Relaxed structures from a DFT study of a regular Hf-O bond near the interface of amorphous HfO2 on monolayer MoS2

They can include metastable forms and reference structures, such as a clean host or a free molecule. Learned potentials proposed many of the starting structures, and made any amorphous part.

A reaction's end (FH9Hf46Mo16O96S32), relaxed in r2SCAN+rVV10 under constraints:
200
Lattice="12.6898 0 0 0 10.9897 0 0 0 19.6023" pbc="T T T"
S 4.281 1.571 1.44
S 12.19 4.265 1.449
S 1.093 7.039 1.386
S 10.599 7.036 1.416
S 4.268 7.053 1.432
S 7.45 7.05 1.439
S 2.699 9.822 1.407
S 12.197 9.827 1.404
S 1.085 1.56 1.455
S 7.454 1.561 1.47
S 10.622 1.569 1.51
S 2.673 4.284 1.456
S 5.868 4.284 1.454
S 9.04 4.278 1.494
S 5.86 9.827 1.469
S 9.026 9.843 1.456
Mo 1.095 8.877 2.936
Mo 9.027 0.648 3.041
Mo 12.214 0.628 3.027
Mo 2.684 0.666 2.987
Mo 5.855 0.65 3.023
Mo 1.094 3.382 3.024
Mo 4.273 3.39 3.01
Mo 7.442 3.387 3.033
Mo 2.681 6.132 2.973
Mo 5.859 6.133 2.986
Mo 9.025 6.135 3.006
Mo 12.195 6.124 2.958
Mo 4.274 8.885 2.985
Mo 7.436 8.881 2.994
Mo 10.63 8.876 2.962
Mo 10.624 3.39 3.063
S 1.074 7.036 4.482
S 4.274 7.044 4.529
S 10.624 7.053 4.528
S 2.671 9.825 4.487
S 9.039 9.757 4.52
S 12.224 9.751 4.516
S 1.106 1.547 4.576
S 10.619 1.534 4.615
S 4.262 1.564 4.57
S 7.429 1.558 4.6
S 2.692 4.32 4.565
S 5.848 4.323 4.567
S 9.021 4.322 4.598
S 12.218 4.336 4.579
S 7.434 7.057 4.551
S 5.851 9.79 4.567
H 2.284 8.932 6.382
F 2.498 8.016 6.565
H 9.008 10.089 6.696
H 11.328 7.439 6.978
H 9.048 3.385 7.171
O 2.535 2.074 7.269
O 12.088 2.551 7.309
O 11.929 10.645 7.252
H 6.354 5.428 7.421
O 12.206 7.518 7.371
O 9.189 10.755 7.368
O 6.855 6.253 7.54
Hf 10.75 1.169 7.551
O 1.673 4.764 7.663
O 5.412 3.802 7.815
O 8.994 2.775 7.926
O 3.904 6.478 7.876
O 4.331 9.793 7.865
O 1.916 9.914 8.053
O 5.246 1.059 8.292
Hf 3.166 0.581 8.405
Hf 1.033 2.85 8.353
Hf 3.669 4.592 8.362
O 11.094 4.977 8.365
Hf 0.002 9.303 8.434
O 7.624 8.933 8.497
Hf 0.176 5.827 8.597
Hf 3.327 8.175 8.625
Hf 6.689 2.55 8.685
Hf 6.028 10.162 8.878
O 1.351 7.541 9.068
O 7.562 0.616 9.282
Hf 7.272 6.986 9.276
O 1.041 1.148 9.361
O 9.188 6.404 9.449
O 10.769 8.816 9.432
Hf 9.151 10.018 9.426
O 10.516 0.686 9.45
O 7.558 4.372 9.586
Hf 9.691 4.375 9.633
O 5.378 8.071 9.598
O 3.042 3.067 9.666
O 0.626 4.242 9.902
O 3.794 5.405 10.279
O 3.204 0.18 10.394
O 0.459 9.712 10.385
O 6.028 2.498 10.548
O 12.297 6.53 10.493
O 11.19 3.15 10.605
O 3.119 8.253 10.75
O 5.823 10.547 10.808
O 8.507 8.492 10.871
O 8.624 2.604 11.032
Hf 10.292 7.318 10.966
O 6.548 6.169 11.114
Hf 1.215 0.499 11.225
Hf 0.945 7.966 11.197
Hf 10.377 1.525 11.344
Hf 4.672 6.939 11.293
O 8.948 10.882 11.342
O 10.342 5.309 11.393
Hf 7.174 1.011 11.45
Hf 3.07 3.886 11.535
Hf 6.93 4.11 11.588
Hf 12.288 4.629 11.669
Hf 4.085 10.153 11.904
O 1.596 5.279 12.029
O 12.1 0.716 12.239
O 1.854 2.231 12.166
O 11.708 8.243 12.163
O 5.001 4.121 12.379
O 5.279 8.554 12.513
O 2.099 10.147 12.496
Hf 8.331 9.241 12.785
O 9.358 7.34 13.009
O 1.591 7.799 13.047
O 4.573 0.578 13.111
O 6.952 2.36 13.073
O 8.288 4.621 13.06
O 3.838 6.47 13.13
O 7.181 10.807 13.191
O 9.874 1.638 13.327
O 12.367 3.518 13.404
O 10.017 9.779 13.561
O 12.266 6.093 13.659
O 2.889 3.938 13.755
Hf 1.883 5.999 14.007
Hf 11.137 7.882 14.087
Hf 11.248 0.298 14.164
Hf 1.394 2.533 14.184
O 6.11 5.894 14.22
Hf 8.617 2.959 14.316
Hf 5.089 7.669 14.345
Hf 8.137 6.233 14.414
O 7.261 8.261 14.406
Hf 1.673 9.38 14.405
Hf 5.979 0.832 14.476
Hf 4.746 4.391 14.494
O 12.326 9.528 14.585
O 1.78 0.469 14.694
O 3.634 9.044 14.85
O 4.881 2.433 15.195
Hf 11.649 4.722 15.184
O 10.076 6.11 15.154
O 1.022 4.505 15.348
O 12.52 1.693 15.381
O 1.447 7.468 15.395
O 10.266 3.214 15.496
O 7.883 4.474 15.536
O 3.543 5.8 15.484
O 7.606 1.73 15.573
O 5.789 10.258 15.699
O 10.258 0.48 15.843
O 9.997 8.657 15.903
O 2.338 2.522 16.147
O 12.072 6.501 16.414
O 5.33 7.75 16.367
O 7.934 6.88 16.494
O 5.368 4.45 16.641
Hf 7.167 8.841 16.586
Hf 1.349 0.65 16.741
O 1.717 9.61 16.665
Hf 3.981 9.452 16.858
Hf 11.299 2.037 17.062
Hf 4.306 2.38 17.143
Hf 10.257 7.054 17.124
O 11.912 4.038 17.181
O 8.156 10.469 17.2
O 3.414 0.46 17.334
Hf 1.303 3.925 17.316
Hf 7.274 5.024 17.348
Hf 0.907 7.671 17.264
O 12.147 0.064 17.445
Hf 10.335 10.127 17.381
Hf 7.818 1.496 17.54
Hf 3.884 5.934 17.463
O 3.151 7.859 17.815
O 1.711 5.865 17.866
O 5.875 1.496 17.966
O 0.613 2.158 18.036
O 11.696 8.403 17.952
O 3.331 3.939 18.074
O 9.817 1.226 18.219
O 7.885 3.386 18.171
O 9.258 5.593 18.229
O 5.747 9.35 18.152
O 9.051 8.447 18.28
O 5.748 6.095 18.519
H 5.947 10.213 18.544
H 9.641 4.793 18.608
H 5.908 6.958 18.923
H 8.918 8.242 19.21

A reaction's end (FH9Hf46Mo16O96S32), relaxed in r2SCAN+rVV10:
200
Lattice="12.6898 0 0 0 10.9897 0 0 0 19.6023" pbc="T T T"
S 1.171 7.003 1.426
S 7.515 7.006 1.448
S 10.681 6.993 1.43
S 2.77 9.775 1.445
S 12.287 9.779 1.436
S 1.165 1.511 1.491
S 4.342 1.522 1.476
S 7.515 1.517 1.477
S 10.703 1.521 1.517
S 2.744 4.244 1.489
S 5.929 4.244 1.47
S 9.114 4.235 1.498
S 12.275 4.227 1.471
S 4.329 7.019 1.472
S 5.922 9.782 1.492
S 9.102 9.794 1.466
Mo 2.757 0.604 3.029
Mo 5.927 0.608 3.045
Mo 9.095 0.605 3.041
Mo 4.343 3.346 3.038
Mo 7.513 3.345 3.038
Mo 2.746 6.09 3.011
Mo 5.932 6.09 3.006
Mo 9.098 6.093 3.011
Mo 12.273 6.085 2.985
Mo 1.179 8.835 2.986
Mo 7.508 8.837 3.006
Mo 10.706 8.832 2.978
Mo 4.337 8.853 3.026
Mo 12.285 0.582 3.053
Mo 1.168 3.338 3.056
Mo 10.697 3.348 3.068
S 1.149 6.999 4.536
S 10.69 7.009 4.541
S 9.112 9.716 4.526
S 12.293 9.707 4.545
S 1.175 1.497 4.61
S 4.336 1.517 4.602
S 7.507 1.519 4.607
S 10.674 1.492 4.614
S 2.764 4.275 4.598
S 5.928 4.279 4.584
S 9.094 4.28 4.602
S 12.283 4.293 4.597
S 4.347 7.005 4.556
S 7.512 7.014 4.562
S 2.746 9.765 4.563
S 5.932 9.75 4.592
F 2.532 8.001 6.629
H 8.942 10.049 6.691
H 3.694 6.44 6.876
H 11.275 7.465 6.992
H 9 3.401 7.148
O 11.975 2.548 7.218
O 11.881 10.679 7.211
O 2.606 2.434 7.444
H 6.299 5.415 7.434
O 12.16 7.549 7.368
O 9.123 10.727 7.352
Hf 10.65 1.153 7.506
O 6.814 6.238 7.516
O 1.589 4.827 7.669
O 5.404 3.8 7.816
O 3.882 6.348 7.823
O 8.947 2.786 7.9
O 4.284 9.93 7.885
O 1.902 10.053 8.137
O 5.238 1.124 8.322
Hf 0.819 2.953 8.328
Hf 3.577 4.299 8.372
O 11.142 4.961 8.398
Hf 0.008 9.364 8.387
Hf 3.151 0.745 8.495
Hf 3.221 8.312 8.469
O 7.588 8.933 8.511
Hf 0.17 5.927 8.611
Hf 6.712 2.57 8.688
Hf 5.997 10.186 8.877
O 1.293 7.655 9.062
O 7.545 0.623 9.28
O 1.05 1.281 9.344
Hf 7.237 6.97 9.252
O 10.475 0.702 9.42
O 9.179 6.416 9.428
O 10.752 8.825 9.418
Hf 9.129 10.007 9.425
O 5.306 8.058 9.483
O 7.554 4.408 9.579
Hf 9.687 4.39 9.643
O 3.243 2.926 9.822
O 0.669 4.264 9.916
O 3.693 5.389 10.217
O 3.17 0.226 10.428
O 0.371 9.821 10.351
O 12.323 6.564 10.533
O 6.053 2.52 10.55
O 11.212 3.153 10.581
O 3.069 8.328 10.684
O 5.781 10.563 10.803
O 8.496 8.495 10.871
O 8.633 2.632 11.002
Hf 10.285 7.336 10.956
O 6.464 6.179 11.067
Hf 1.183 0.56 11.21
Hf 4.57 6.964 11.181
Hf 0.911 8.096 11.19
Hf 10.364 1.539 11.324
O 8.936 10.891 11.334
Hf 7.165 1.019 11.441
O 10.339 5.322 11.377
Hf 3.086 3.898 11.586
Hf 6.912 4.139 11.582
Hf 12.293 4.645 11.681
Hf 4.043 10.158 11.909
O 1.567 5.242 12.075
O 12.078 0.749 12.24
O 1.819 2.263 12.183
O 11.672 8.297 12.159
O 5.002 4.107 12.392
O 5.222 8.539 12.46
O 2.016 10.146 12.454
Hf 8.312 9.248 12.78
O 8.276 4.635 13.048
O 9.344 7.348 13.004
O 1.57 7.808 13.025
O 4.523 0.575 13.129
O 6.948 2.361 13.062
O 3.803 6.453 13.055
O 7.14 10.803 13.168
O 9.846 1.653 13.307
O 12.326 3.531 13.415
O 9.981 9.8 13.572
O 12.232 6.111 13.65
O 2.894 3.929 13.784
Hf 1.869 6.014 13.995
Hf 11.114 7.897 14.085
Hf 11.217 0.319 14.16
Hf 1.365 2.549 14.192
O 6.094 5.897 14.19
Hf 8.598 2.97 14.315
Hf 5.042 7.647 14.289
Hf 8.116 6.247 14.407
O 7.227 8.268 14.378
Hf 1.641 9.393 14.392
Hf 5.958 0.842 14.463
Hf 4.745 4.391 14.504
O 12.298 9.549 14.577
O 1.755 0.481 14.682
O 3.612 9.058 14.803
O 4.87 2.436 15.205
Hf 11.627 4.734 15.179
O 10.051 6.116 15.155
O 1.006 4.519 15.343
O 12.495 1.702 15.385
O 3.551 5.853 15.444
O 1.413 7.487 15.377
O 10.242 3.223 15.495
O 7.849 4.485 15.525
O 7.587 1.736 15.566
O 5.762 10.285 15.698
O 10.232 0.495 15.842
O 9.983 8.662 15.896
O 2.311 2.526 16.149
O 5.299 7.767 16.32
O 12.052 6.509 16.41
O 7.906 6.893 16.481
O 5.345 4.473 16.63
Hf 7.13 8.849 16.561
O 1.699 9.62 16.643
Hf 1.323 0.658 16.736
Hf 3.96 9.46 16.823
Hf 11.275 2.046 17.066
Hf 4.281 2.378 17.146
Hf 10.239 7.063 17.122
O 11.892 4.047 17.177
O 8.129 10.469 17.186
O 3.391 0.465 17.325
Hf 1.28 3.932 17.315
Hf 7.254 5.036 17.343
Hf 0.886 7.683 17.252
O 12.123 0.071 17.441
Hf 3.866 5.953 17.441
Hf 10.31 10.135 17.377
Hf 7.794 1.498 17.535
O 1.695 5.878 17.846
O 3.132 7.872 17.792
O 11.681 8.413 17.944
O 5.853 1.51 17.973
O 0.589 2.164 18.038
O 3.312 3.955 18.057
O 5.716 9.333 18.137
O 9.791 1.228 18.22
O 7.867 3.394 18.153
O 9.229 5.607 18.225
O 9.041 8.455 18.276
O 5.723 6.114 18.504
H 9.607 4.81 18.616
H 5.919 10.181 18.558
H 5.879 6.972 18.92
H 8.911 8.259 19.209

A reaction's end (FH9Hf46Mo16O96S32), relaxed in r2SCAN+rVV10:
200
Lattice="12.6898 0 0 0 10.9897 0 0 0 19.6023" pbc="T T T"
S 10.74 7.049 1.431
S 1.236 7.061 1.431
S 2.835 9.838 1.438
S 12.35 9.84 1.423
S 1.227 1.584 1.48
S 4.402 1.596 1.474
S 7.565 1.585 1.47
S 10.76 1.589 1.5
S 2.81 4.318 1.499
S 5.984 4.314 1.486
S 9.167 4.299 1.499
S 12.335 4.295 1.471
S 4.389 7.08 1.482
S 7.564 7.063 1.457
S 5.985 9.846 1.488
S 9.163 9.85 1.45
Mo 12.344 0.648 3.037
Mo 2.816 0.675 3.018
Mo 5.984 0.672 3.042
Mo 9.152 0.666 3.021
Mo 4.401 3.413 3.049
Mo 7.57 3.409 3.042
Mo 12.335 6.149 2.992
Mo 2.81 6.159 3.028
Mo 5.983 6.159 3.027
Mo 9.154 6.155 3.014
Mo 1.241 8.899 2.977
Mo 4.403 8.913 3.023
Mo 7.571 8.901 3.003
Mo 10.769 8.896 2.969
Mo 1.228 3.404 3.054
Mo 10.753 3.41 3.062
S 1.211 7.072 4.546
S 10.747 7.077 4.537
S 2.81 9.837 4.542
S 9.182 9.784 4.515
S 12.36 9.775 4.532
S 10.724 1.549 4.593
S 1.23 1.561 4.599
S 4.392 1.578 4.601
S 7.569 1.577 4.599
S 2.818 4.339 4.608
S 5.987 4.34 4.597
S 9.154 4.34 4.603
S 12.338 4.351 4.597
S 4.397 7.082 4.587
S 7.574 7.084 4.57
S 5.995 9.815 4.59
F 2.412 8.273 6.749
H 8.894 10.071 6.686
H 11.219 7.405 6.981
H 8.92 3.411 7.132
H 2.06 9.958 7.083
O 11.928 2.469 7.189
O 11.604 10.559 7.164
O 8.932 10.78 7.338
O 2.553 2.513 7.437
H 6.24 5.472 7.371
O 12.091 7.522 7.378
Hf 10.53 1.155 7.479
O 6.842 6.225 7.497
O 1.515 4.863 7.659
O 5.384 3.767 7.807
O 3.891 6.269 7.785
O 1.631 10.513 7.762
O 8.883 2.78 7.873
O 4.084 9.849 8.12
O 5.212 1.079 8.259
Hf 0.747 2.992 8.293
Hf 3.56 4.381 8.316
Hf 12.547 9.351 8.346
O 11.165 4.906 8.4
Hf 3.33 7.972 8.508
O 7.53 8.905 8.527
Hf 3.147 0.901 8.566
Hf 0.152 5.943 8.635
Hf 6.682 2.566 8.672
Hf 5.913 10.143 8.866
O 1.292 7.724 9.022
O 7.48 0.595 9.301
Hf 7.237 6.912 9.257
O 10.402 0.713 9.397
O 1.017 1.387 9.403
O 9.209 6.414 9.403
O 10.723 8.851 9.392
Hf 9.052 10.011 9.412
O 5.328 7.943 9.525
O 7.549 4.414 9.576
Hf 9.686 4.389 9.65
O 3.297 2.872 9.799
O 0.664 4.273 9.926
O 3.652 5.364 10.246
O 0.377 9.852 10.242
O 3.085 0.195 10.444
O 6.025 2.507 10.534
O 11.188 3.147 10.599
O 12.346 6.592 10.551
O 3.084 8.225 10.72
O 5.707 10.536 10.784
O 8.491 8.477 10.864
O 8.597 2.618 10.997
Hf 10.286 7.34 10.958
O 6.501 6.142 11.111
Hf 1.129 0.563 11.206
Hf 0.934 8.154 11.18
Hf 10.325 1.528 11.317
Hf 4.597 6.87 11.254
O 8.895 10.874 11.328
Hf 7.115 0.988 11.425
O 10.339 5.332 11.367
Hf 3.079 3.831 11.566
Hf 6.91 4.103 11.584
Hf 12.291 4.64 11.697
Hf 3.986 10.092 11.887
O 1.565 5.173 12.103
O 11.66 8.328 12.148
O 12.025 0.711 12.227
O 1.802 2.226 12.19
O 4.989 4.122 12.381
O 1.924 10.05 12.407
O 5.223 8.512 12.462
Hf 8.284 9.223 12.776
O 9.332 7.326 12.995
O 1.526 7.749 13.023
O 4.464 0.496 13.129
O 6.908 2.33 13.054
O 8.267 4.599 13.054
O 3.793 6.442 13.121
O 7.093 10.769 13.145
O 9.812 1.627 13.302
O 12.302 3.494 13.412
O 12.192 6.077 13.635
O 9.945 9.779 13.575
O 2.896 3.877 13.782
Hf 1.86 5.972 14.003
Hf 11.094 7.877 14.074
Hf 11.187 0.296 14.156
Hf 1.349 2.519 14.192
O 6.074 5.884 14.211
Hf 8.565 2.93 14.32
Hf 5.051 7.655 14.307
Hf 5.912 0.798 14.45
Hf 8.1 6.216 14.407
O 7.222 8.243 14.386
Hf 1.605 9.342 14.386
Hf 4.727 4.369 14.516
O 12.268 9.526 14.578
O 1.73 0.435 14.661
O 3.577 9.016 14.804
O 4.848 2.401 15.199
Hf 11.6 4.697 15.173
O 10.03 6.087 15.155
O 0.98 4.477 15.334
O 12.474 1.664 15.379
O 1.379 7.447 15.378
O 10.213 3.189 15.492
O 7.821 4.453 15.523
O 3.501 5.772 15.485
O 7.55 1.691 15.559
O 5.737 10.232 15.678
O 10.203 0.467 15.84
O 9.975 8.629 15.891
O 2.289 2.484 16.144
O 5.275 7.736 16.336
O 12.032 6.458 16.421
O 7.886 6.862 16.483
O 5.325 4.427 16.643
Hf 7.106 8.816 16.58
O 1.672 9.579 16.643
Hf 1.298 0.617 16.722
Hf 3.925 9.417 16.828
Hf 11.252 2.007 17.064
Hf 4.26 2.338 17.143
Hf 10.221 7.03 17.119
O 11.869 4.004 17.171
O 8.107 10.436 17.181
O 3.369 0.425 17.315
Hf 1.255 3.89 17.311
Hf 7.235 5.003 17.346
Hf 0.862 7.638 17.259
O 12.1 0.032 17.43
Hf 10.289 10.101 17.376
Hf 7.774 1.464 17.529
Hf 3.835 5.899 17.464
O 3.101 7.826 17.796
O 1.666 5.83 17.862
O 11.662 8.376 17.945
O 5.835 1.467 17.968
O 0.566 2.12 18.029
O 7.855 3.359 18.145
O 3.283 3.901 18.066
O 5.68 9.325 18.139
O 9.77 1.186 18.22
O 9.21 5.577 18.223
O 9.019 8.426 18.276
O 5.704 6.071 18.51
H 5.873 10.185 18.544
H 9.589 4.782 18.617
H 5.857 6.913 18.958
H 8.893 8.222 19.207

A reaction's end (FH9Hf46Mo16O96S32), relaxed in HSE06+D3(BJ) under constraints:
200
Lattice="12.6898 0 0 0 10.9897 0 0 0 19.6023" pbc="T T T"
S 1.069 7.033 1.407
S 4.248 7.047 1.447
S 10.576 7.033 1.445
S 2.674 9.815 1.421
S 12.17 9.82 1.426
S 1.059 1.556 1.465
S 4.26 1.566 1.452
S 7.433 1.555 1.491
S 10.596 1.564 1.527
S 2.651 4.28 1.466
S 5.848 4.278 1.471
S 9.018 4.278 1.512
S 12.164 4.264 1.466
S 7.431 7.048 1.462
S 5.84 9.818 1.481
S 9 9.835 1.485
Mo 1.071 8.873 2.934
Mo 5.831 0.644 3.015
Mo 9.004 0.643 3.043
Mo 12.191 0.625 3.022
Mo 2.66 0.662 2.976
Mo 1.072 3.378 3.013
Mo 4.25 3.385 3
Mo 7.42 3.382 3.03
Mo 2.659 6.127 2.965
Mo 5.837 6.127 2.982
Mo 9.003 6.131 3.01
Mo 12.175 6.12 2.96
Mo 4.25 8.88 2.977
Mo 7.412 8.876 2.998
Mo 10.606 8.873 2.97
Mo 10.601 3.387 3.058
S 1.088 1.545 4.545
S 4.237 1.559 4.538
S 2.667 4.314 4.532
S 5.822 4.315 4.541
S 1.058 7.034 4.464
S 4.251 7.038 4.501
S 7.407 7.05 4.533
S 10.605 7.048 4.513
S 2.647 9.822 4.459
S 5.822 9.786 4.542
S 9.013 9.755 4.509
S 12.204 9.751 4.497
S 10.601 1.532 4.588
S 7.403 1.553 4.574
S 8.999 4.315 4.575
S 12.2 4.329 4.552
H 2.303 8.939 6.367
F 2.519 8.031 6.546
H 9.021 10.104 6.687
H 11.334 7.436 6.965
H 9.042 3.387 7.159
O 11.921 10.646 7.25
O 2.532 2.066 7.272
O 12.089 2.549 7.32
H 6.364 5.438 7.448
O 12.203 7.522 7.365
O 9.189 10.759 7.366
Hf 10.752 1.172 7.55
O 6.867 6.257 7.557
O 1.676 4.765 7.675
O 5.413 3.816 7.835
O 8.994 2.78 7.911
O 3.886 6.486 7.898
O 4.327 9.803 7.874
O 1.912 9.911 8.039
O 5.243 1.064 8.298
Hf 3.156 0.578 8.404
Hf 1.041 2.855 8.354
Hf 3.671 4.602 8.383
O 11.085 5.002 8.363
Hf 12.687 9.306 8.429
O 7.618 8.954 8.508
Hf 0.173 5.832 8.6
Hf 3.313 8.188 8.62
Hf 6.684 2.557 8.695
Hf 6.021 10.179 8.885
O 1.336 7.557 9.064
O 7.559 0.621 9.29
Hf 7.272 7.015 9.281
O 10.511 0.693 9.448
O 1.062 1.153 9.364
O 10.767 8.82 9.429
Hf 9.153 10.027 9.426
O 9.175 6.406 9.466
O 7.577 4.343 9.6
Hf 9.7 4.388 9.633
O 5.377 8.083 9.6
O 3.025 3.089 9.674
O 0.596 4.245 9.891
O 3.805 5.395 10.3
O 3.206 0.173 10.395
O 0.459 9.723 10.379
O 12.311 6.536 10.498
O 6.036 2.5 10.56
O 11.173 3.159 10.619
O 3.116 8.247 10.736
O 5.825 10.55 10.814
O 8.52 8.5 10.877
Hf 10.3 7.324 10.962
O 8.622 2.592 11.062
O 6.54 6.165 11.095
Hf 1.224 0.502 11.226
Hf 0.946 7.983 11.196
Hf 10.376 1.527 11.348
Hf 4.671 6.947 11.285
O 8.952 10.883 11.343
O 10.354 5.321 11.388
Hf 7.179 1.013 11.458
Hf 3.088 3.88 11.555
Hf 6.938 4.108 11.596
Hf 12.293 4.633 11.671
Hf 4.093 10.162 11.908
O 1.602 5.254 12.035
O 12.105 0.725 12.233
O 1.872 2.224 12.176
O 11.713 8.243 12.158
O 5.017 4.111 12.396
O 5.261 8.549 12.515
O 2.104 10.142 12.489
Hf 8.347 9.248 12.789
O 9.364 7.35 13.013
O 1.604 7.793 13.038
O 4.593 0.583 13.107
O 6.964 2.357 13.086
O 8.29 4.625 13.071
O 3.851 6.457 13.127
O 7.189 10.805 13.191
O 9.888 1.641 13.331
O 12.382 3.525 13.405
O 10.029 9.782 13.563
O 12.276 6.097 13.668
O 2.901 3.937 13.761
Hf 1.888 5.997 14.002
Hf 11.144 7.892 14.079
Hf 11.263 0.302 14.159
Hf 1.402 2.536 14.184
O 6.123 5.899 14.226
Hf 8.633 2.965 14.32
Hf 5.088 7.662 14.341
Hf 8.15 6.241 14.427
O 7.265 8.263 14.403
Hf 1.681 9.375 14.401
Hf 5.993 0.844 14.472
Hf 4.755 4.399 14.498
O 12.34 9.534 14.56
O 1.782 0.463 14.693
O 3.641 9.041 14.847
O 4.895 2.438 15.201
Hf 11.665 4.728 15.191
O 10.096 6.13 15.159
O 1.034 4.498 15.347
O 12.532 1.692 15.376
O 1.435 7.469 15.385
O 10.282 3.223 15.488
O 7.906 4.488 15.543
O 3.553 5.809 15.48
O 7.621 1.734 15.574
O 5.793 10.266 15.694
O 10.278 0.48 15.84
O 10.056 8.655 15.906
O 2.347 2.513 16.143
O 5.327 7.761 16.364
O 12.091 6.463 16.456
O 7.94 6.902 16.506
O 5.38 4.464 16.637
Hf 7.146 8.856 16.577
Hf 1.364 0.646 16.735
O 1.733 9.605 16.657
Hf 3.978 9.445 16.854
Hf 11.317 2.027 17.056
Hf 4.316 2.369 17.144
Hf 10.289 7.062 17.135
O 11.931 4.014 17.178
O 8.17 10.455 17.198
O 3.421 0.457 17.334
Hf 1.315 3.914 17.314
Hf 0.928 7.657 17.264
O 12.162 0.066 17.443
Hf 7.291 5.028 17.352
Hf 10.358 10.127 17.376
Hf 7.834 1.491 17.538
Hf 3.893 5.924 17.462
O 3.152 7.851 17.811
O 1.736 5.85 17.868
O 5.89 1.495 17.963
O 0.634 2.147 18.031
O 11.743 8.396 17.95
O 3.344 3.928 18.064
O 5.739 9.37 18.148
O 9.829 1.22 18.209
O 7.893 3.383 18.159
O 9.27 5.596 18.229
O 9.133 8.463 18.31
O 5.752 6.076 18.527
H 5.927 10.239 18.523
H 9.647 4.798 18.603
H 5.918 6.909 18.976
H 9.049 8.287 19.246
